DFT results

RhCuAg3 (space group Cm)
functional: MACE-MPA-0 (machine-learned potential)
transverse speed of sound in a polycrystal: 1.819 km/s
elastic Debye temperature: 241.5 K

rock-salt CaTe (space group Fm-3m)
functional: r2SCAN meta-GGA
highest zone-centre vibration of the computed cell: 169.1 cm⁻¹

Sc2ZrN3 (space group Immm), uniaxial [010] strain of -1.5%
functional: DFT-LDA
volume: 11.0 Å³/atom

LaHTeSe (space group Pm)
functional: r2SCAN meta-GGA
energy of formation: -1.25 eV/atom

Mg2OS (space group Pmmn)
functional: GW (G0W0@r2SCAN)
calculated band gap: 5.33 eV

Cu2TlAlSe4 (space group I-4)
functional: DFT-LDA
energy of formation: -0.42 eV/atom

Mg2Pd2Al (space group Immm), uniaxial [001] strain of +1.5%
functional: EAM (force field)
remark: doubtful: it relaxed to a cell whose proportions differ from the given one's by over 8%; without LO-TO splitting
top optical phonon: 299 cm-1

Ca2PtPd (space group P4/mmm)
functional: DFT (PBEsol)
elastic constant C13: 59.24 GPa
elastic constant C33: 84.75 GPa
elastic constant C44: 31.58 GPa
Drude plasma energy (mean over directions): 4.584 eV
Drude plasma energy (in the basal plane): 3.849 eV
Drude plasma energy (along c): 5.779 eV